bare W(110) surface, surface W atom (bonded to 10 W, and to Zn of the adsorbate; level with the adsorbate-free surface's top heavy atom; one of 3 alike) beside intact adsorbed ZnEt2, adsorbed at an areal density of 0.88/nm²
functional: RPBE ΔSCF on r²SCAN+rVV10 geometries
remark: its lab check passed, but had no case like this; at best metastable, as a reacted form is lower
binding energy of the W 4f7/2 photoemission line (zero at the Fermi level, calibrated using one measured line): 31.16 eV
W 4f7/2 binding energy shift relative to the substrate peak: -0.23 eV

amorphous Al2O3 between W(110) electrodes, W atom (bonded to 2 Al at 2.56 to 2.61 Å and 10 W at 2.64 to 3.25 Å; in the electrode's outer plane) in a stack
functional: PBEsol ΔSCF on r²SCAN geometries
remark: atoms' shifts narrowly missed their lab check; one small model of the interface; the stack has a lower, rebuilt form
W 4f7/2 CEBE (zero at E_F, scale calibrated to one measured line): 30.53 eV
W 4f binding energy shift relative to the average peak position in the electrode interior: -0.61 eV
tungsten 4f binding energy shift excluding final-state screening, measured from the average line inside the electrode: -0.55 eV
final-state effect on the tungsten 4f binding energy relative to the average inside the electrode: -0.06 eV

OH/H-terminated AlN(10-10) (one OH on each top-layer Al, one H on each top-layer N), W atom (in F5W; bonded to 5 F, and to O of the surface) of the adsorbed product of the step O-H* + WF6 → O-WF5* + HF, adsorbed at an areal density of 1.08/nm²
functional: r²SCAN ΔSCF on r²SCAN+rVV10 geometries
remark: its lab check passed, but had no case like this; the surface is metastable, as it has a lower form; its calibration, in a metal, may not carry over; the product may have lower forms; less sure, as electrons probably drifted into a level that the hole pulls down; functionals disagree widely; less sure for a transition metal in a compound
binding energy E_b of the tungsten 4f7/2 level with respect to the vacuum level of the surface without adsorbates (calibrated to one measured line): 42.71 eV